First-principles data

Calculations on a Heusler NbNi₂Sn(110) slab (13.0 Å slab) with LDA (remark: doubtful: it includes the strain energy of another functional's geometry) yield a surface energy of 1.65 J m⁻².

With HSE06, we obtain for a NiAg₈(110) slab [I4/mmm] (6.0 Å slab) (remark: doubtful: it includes the strain energy of another functional's geometry) a surface energy of 0.83 J m⁻².